Calculations on Ra3Pd2Ag3Tl (space group No. 189) with r2SCAN meta-GGA yield a mean atomic volume of 29.2 Å³ per atom.
Calculations on Zn5SbTe3Br (space group No. 1) with r2SCAN meta-GGA yield a net spin moment of 0.00 μB/atom.
With anisotropic Eliashberg theory in PBEsol, we obtain for KHg2Tl2 (space group No. 139) an anisotropic Eliashberg Tc of 3.8 K.
With r2SCAN meta-GGA, we obtain for NaZrMnH6 (space group P3m1) an electronic contribution to the dielectric constant from r2SCAN of 7.69.
Calculations on ZnNiF6 (space group No. 149) (temperature: 300) with Boltzmann equation in PET-MAD (on a structure that the potential relaxed and DFT didn't) yield a Λ at κ_cum/κL = 0.5 (MLP-based phonon BTE, 300 K) of 18.8 nm.
With HSE06+D3, we obtain for beryllium telluride (space group No. 129) a mean atomic volume of 21.7 Å³ per atom.
With r2SCAN meta-GGA, we obtain for Li2BeCl4 (space group I-42m) a ρ_calc of 1.80 g/cm^3 and a decomposition energy (negative if stable) of 7 meV atom⁻¹.
Calculations on Cs2SrTa2O7 (space group P-1) with r2SCAN meta-GGA yield an enthalpy of formation of -2.84 eV/atom.